| Compound | System | Theory | Final N_vac(Hf) | Final N_vac(O) | Number of surviving interstitials, off-site atoms and antisites | Number of same-species replacements | Final displacement of the primary knock-on atom [Å] |
|---|---|---|---|---|---|---|---|
| hafnium oxide (HfO2) | Hf primary knock-on atom (PKA), monoclinic P2_1/c baddeleyite structure with a < b < c and β = 99°, CN = 7 (O), 192-atom cell, 0 K, knock-on direction [-0.66 0.46 -1], 10° off aiming at a bonded neighbour, line of flight 0.4 Å from the O atom 2.2 Å in front, one MD trajectory after a 61.6 eV recoil | r²SCAN molecular dynamics | 1 | 1 | 3 | 2 | 4.9 |